Simulation summary

When the recoil ejection of Cl from the surface of initially clean Al(111) with 7.3 Cl atoms added per nm² (topmost Cl, bonded to 1 surface Al atom, initial velocity along the outward normal, 0.83 nm² supercell, T = 0 K) is calculated with r2SCAN molecular dynamics (remark: this method missed its lab check on differences between elements' cohesive energies; from the kinematics of one elastic head-on hit from behind, so not a sputtering threshold), the incident He ion energy E_i at which T_max reaches the recoil threshold is 17.5 eV, the incident Ne ion energy E_i at which T_max reaches the recoil threshold is 6.91 eV, the incident Ar ion energy E_i at which T_max reaches the recoil threshold is 6.41 eV, the incident Kr ion energy E_i at which T_max reaches the recoil threshold is 7.65 eV, the incident Xe ion energy E_i at which T_max reaches the recoil threshold is 9.54 eV and the threshold electron energy for knock-on ejection is 94.5 keV.